TaNb4N5 [Cm], +1.5% biaxial strain in the (001) plane by r2SCAN => lattice constant a 12.79 Å, lattice constant b 2.995 Å, lattice constant c 5.814 Å, density 9.327 g/cm³, mean distance to the nearest neighbour 2.216 Å, shortest distance from Nb to its first shell of neighbours 2.214 Å